{"formula": "AgCu3Ca2P4", "sg": "P-4m2", "xc": "DFT (r2SCAN)", "Ca-3d N(E_F) per eV per Ca atom": 0.15, "Cu-3d N(E_F) per eV per Cu atom": 0.21, "Ag-4d N(E_F) per eV per Ag atom": 0.15, "P-3p N(E_F) per eV per P atom": 0.50}
{"formula": "Rb2Na2OsO6", "sg": "C2/m", "xc": "r²SCAN shifted to the HSE06 gap", "refractive index extrapolated to infinite wavelength": 2.11, "electronic dielectric constant": 4.44, "real part of the complex refractive index at 589 nm": 2.31, "zero-frequency electronic birefringence Δn(0)": 0.040, "birefringence Δn at 589 nm": 0.066, "direct optical absorption onset E_onset at 1 μm⁻¹ [eV]": 2.81}
{"formula": "CeH2Cl6", "sg": "C2/c", "xc": "r²SCAN+rVV10", "ΔH_f [eV atom⁻¹]": -1.5}
{"formula": "W2NaO2Cl6", "sg": "Imm2", "xc": "r²SCAN+U+rVV10", "number of 5d electrons per tungsten atom in filled states": 3.6, "mean energy of the filled tungsten 5d states measured from the Fermi level [eV]": -4.87, "number of 2p electrons per oxygen atom in filled states": 4.8, "mean energy of the filled oxygen 2p states measured from the Fermi level [eV]": -5.44, "number of 3p electrons per chlorine atom in filled states": 5.4, "mean energy of the filled chlorine 3p states measured from the Fermi level [eV]": -3.84}
{"formula": "MnSrLiCl6", "sg": "C2", "xc": "r²SCAN+U+rVV10", "electron effective mass m_n* (density of states) [m_0]": 4.1, "conduction-band effective DOS at room temperature [cm⁻³]": 2.1e+20, "spin splitting between the conduction band edges [eV]": 2.73, "hole effective mass m_p* [m_0]": 4.3, "valence band DOS mass [m_0]": 3.4, "effective density of states for holes at room temperature [cm⁻³]": 1.6e+20}
{"formula": "Pt2YSi", "sg": "Pnma", "xc": "DFT (r2SCAN)", "incompressibility [GPa]": 157}
{"formula": "Ti2PdAu", "sg": "P4/mmm", "xc": "DFT (r2SCAN)", "unsigned quadrupole coupling constant (QCC) of Pd [MHz]": 37.3, "maximum palladium nuclear quadrupole resonance (NQR) frequency [MHz]": 11.2}
{"formula": "Pd4MnLa2As3", "sg": "P-4m2", "xc": "DFT (r2SCAN)", "Drude plasma frequency [eV]": 2.15, "√⟨v_F²⟩ [×10⁵ m/s]": 2.80, "electrical resistivity times electron MFP [×10⁻¹⁶ Ω m²]": 32.4, "minimum plasma frequency [eV]": 1.96, "ħω_p (max) [eV]": 2.24, "resistivity–mean free path product along the best axis [×10⁻¹⁶ Ω m²]": 30.8}
{"formula": "Be(NO3)2·4H2O", "sg": "I-42d", "xc": "r²SCAN+rVV10 shifted to the HSE06 gap", "ordinary refractive index at 589 nm": 1.59, "index of refraction for c-polarized light (589 nm)": 1.38}
{"formula": "Tc2HgSrO8", "sg": "P-3m1", "xc": "r²SCAN+rVV10", "m_e* (∥ ab) [m_0]": 1.5, "effective electron mass in the c direction [m_0]": 5.4}
{"formula": "Pt4MnLa2Si3", "sg": "P-4m2", "xc": "DFT (r2SCAN)", "incompressibility [GPa]": 143}
{"formula": "Ba3Al2Sb4", "sg": "C2/m", "xc": "r²SCAN+rVV10", "DOS at the Fermi level (SOC included) [per eV per atom]": 0.04}
{"formula": "VPaKO5", "sg": "C2/c", "xc": "DFT (r2SCAN)", "average atomic basin volume of potassium from Bader analysis [Å³]": 19.5, "average atomic basin volume of protactinium from Bader analysis [Å³]": 16.1, "average atomic basin volume of vanadium from Bader analysis [Å³]": 8.7, "average atomic basin volume of oxygen from Bader analysis [Å³]": 17.5}
{"formula": "Cd2Ca", "sg": "P6_3/mmc", "xc": "DFT (r2SCAN)", "ΔH_f [eV atom⁻¹]": -0.4}
{"formula": "Ba3InO", "sg": "Pm-3m", "xc": "r²SCAN+rVV10", "number of 2p electrons per oxygen atom in filled states": 5.3, "mean energy of the filled oxygen 2p states measured from the Fermi level [eV]": -3.61}
{"formula": "Al8Ag4Ca", "sg": "I4/mmm", "xc": "DFT (r2SCAN)", "DOS at the Fermi level [per eV per atom]": 0.24}
{"formula": "GaGd3O", "sg": "Pm-3m", "xc": "DFT (r2SCAN)", "DOS at the Fermi level [per eV per atom]": 0.41}
{"formula": "SnBa2TeS5", "sg": "Cmc2_1", "xc": "r²SCAN+rVV10", "DOS at the Fermi level [per eV per atom]": 0.11}
{"formula": "Li2CuSn", "sg": "F-43m", "xc": "DFT (r2SCAN)", "ΔH_f [eV atom⁻¹]": -0.3}
{"formula": "Ni3Zr7", "sg": "P6_3mc", "xc": "DFT (r2SCAN)", "Zr-4d N(E_F) per eV per Zr atom": 1.12, "Ni-3d N(E_F) per eV per Ni atom": 0.32}
{"formula": "Ga4Rh5Mn", "sg": "P4/mmm", "xc": "DFT (r2SCAN)", "Mn local moment [μ_B]": 4.00}
{"formula": "TiZr3Ba4O12", "sg": "P4/mmm", "xc": "DFT (r2SCAN)", "B/G ratio": 1.60, "longitudinal speed of sound [km/s]": 7.04, "transverse wave speed c_T [km/s]": 4.11, "mean acoustic wave velocity [km/s]": 4.56, "T_D [K]": 559, "minimum lattice thermal conductivity [W m⁻¹ K⁻¹]": 1.4}
{"formula": "VInCu2Se4", "sg": "Ama2", "xc": "DFT (r2SCAN)", "calculated density [g/cm³]": 5.09}
{"formula": "CaYPd8B2", "sg": "P6/mmm", "xc": "DFT (r2SCAN)", "elastic constant C11 [GPa]": 231, "elastic constant C12 [GPa]": 113, "elastic constant C13 [GPa]": 88.6, "elastic constant C33 [GPa]": 278, "elastic constant C44 [GPa]": 40.0}